formula  space group  system  theory  remark  E$_{vac}$ − E$_{CBM}$ [eV]  measured
SnSi5  P3m1  (11-20) surface, 5.9 Å film, hydrogen-capped  PBEsol  -  3.4  -
zinc-blende aluminum nitride  -  (110) surface plane, film 9.3 angstroms in thickness  PBE0@PBE  -  2.4  AlN (phase not stated): electron affinity 1.9 eV (clean surface, approximate)
antifluorite sodium selenide  Fm$\bar{3}$m, no. 225  (110) surface plane, film 4.8 angstroms in thickness  PBE  -  2.3  -
baddeleyite-type hafnium oxide  -  (010) surface plane, film 5.2 angstroms in thickness  HSE06@PBE  -  1.6  HfO2 (phase not stated): electron affinity 2.7 eV
Hf$_2$ZrS$_5$Te  -  2D sheet  r2SCAN  -  5.0  -
cuprite (cuprous oxide)  -  (111) surface plane, film 5.0 angstroms in thickness  PBEsol  -  4.6  Cu2O (cuprite, Pn-3m): electron affinity 3.1 eV (300 K, approximate)
ordered ZrNCl$_{0.5}$Br$_{0.5}$  R3m, no. 160  2D sheet, 2 ML  SCAN  doubtful  4.6  -
ordered In$_{0.5}$Al$_{0.5}$N  P3m1, no. 156  (11$\bar{2}$0) surface plane, film 8.3 angstroms in thickness  HSE06  -  4.0  -